Calculated properties

## Y₃Pd₂CuAl₃ in P6̄2m, no. 189
DFT-r2SCAN results
remark: metallic, and in good metals electrons carry most of the heat
Pugh ratio (K/G): 2.22
longitudinal speed of sound: 5.14 km s⁻¹
transverse sound velocity: 2.73 km s⁻¹
mean acoustic wave velocity: 3.05 km s⁻¹
Debye temperature θD: 337 K
minimum lattice thermal conductivity κ_min: 0.81 W m⁻¹ K⁻¹

## Pd₈Sn₂Te in I4/mmm, no. 139
DFT-r2SCAN results
real part of the dielectric constant at a wavelength of 633 nm: -9.3
imaginary permittivity ε″ at 633 nm: 18

## TiNbCAs in P6̄m2, no. 187
DFT-r2SCAN results
enthalpy of formation: -0.9 eV per atom

## Sm₃Rh₄Sn₁₃ in Pm3̄n, no. 223
DFT-r2SCAN results
stiffness coefficient c11: 167 GPa
stiffness coefficient c12: 56.5 GPa
stiffness coefficient c44: 43.4 GPa

## Ba₂AgZn₂ in C2/m, no. 12
DFT-r2SCAN results
V/N: 32 Å3/atom

## BaLaAgTe2Se in Cmcm
r2SCAN+rVV10 results
first-order pressure coefficient of the electronic gap: -60.6 meV/GPa
calculated V(dE_g/dV): 2.56 eV
calculated dE_g^dir/d ln V: 1.31 eV
bulk modulus under hydrostatic loading: 42.3 GPa

## LaAg₂Si₂ in P4/nmm, no. 129
DFT-r2SCAN results
CIELAB lightness: 78
a* coordinate in CIELAB color space: -1
b*: 2
metric chroma C*ab: 2

## Fr₂PbS₂ in P2₁/c, no. 14
r2SCAN+rVV10 results
average Fr Bader charge: 0.79 e
average Pb Bader charge: 0.77 e
average S Bader charge: -1.17 e

## VSe₃ in P2₁/m, no. 11
DFT-HSE06 results
calculated band gap Eg: 0.1 eV

## Ca2LaNi4Al2 in C2/m
DFT-r2SCAN results
minimum Ni–Al interatomic distance: 2.41 angstrom
minimum La–Ni interatomic distance: 2.86 angstrom
minimum Ca–Ni interatomic distance: 2.93 angstrom

## Ca3UN4 in P2/c
DFT-r2SCAN results
energy separation ΔE to the next valence band: 0.00 eV

## SmYBr₃ in C2/m, no. 12
r2SCAN+rVV10 results
enthalpy of formation: -1.8 eV per atom